Calculated properties

compound & symmetry & case & functional & result \\
\hline
Cr$_2$Mn & - & (0001)-oriented slab, about 12 Å thick ({111} on the underlying cubic axes), with V for the outermost Cr & PBEsol+DMFT & largest persistent d-electron local moment in the paramagnet 0.690 μ_B; maximum equal-time d-shell moment 2.095 μ_B; quasiparticle mass enhancement 1.419 \\
Pd$_2$InAl & - & (110)-oriented slab, about 9 Å thick & DFT (LDA) & workfunction 4.9 eV \\
Cu2CrSnS4 & P-42m & - & N12 & magnetic moment 0.5 Bohr magnetons per atom \\
Sc$_5$RhGa$_4$ & #123 & - & DFT-PBEsol & formation energy -0.7 eV per atom \\
Hf$_2$PtS$_6$ & #12 & - & r2SCAN+D3(BJ) & average bond length from Hf to its 6 closest atoms 2.530 angstrom \\
Cs$_2$PdH$_6$ & #225 & - & DFT-PBEsol & speed of sound (longitudinal, polycrystalline) 2.411 km s⁻¹; v$_t$ (polycrystal) 1.241 km s⁻¹; elastic Debye temperature θ$_D$ 154.1 K \\
Sc$_5$RhAg$_4$ (101) surface & #123 & 6.5 Å film & MACE-MPA-0 (machine-learned potential) & surface formation energy 1.2 J/m2 \\
AgInSn & #216 & - & DFT (LDA) & density of electronic states g(E) within roughly 0.2 eV on either side of the Fermi level 0.405 states/eV per atom; mean Fermi speed 11.64 10⁵ m/s \\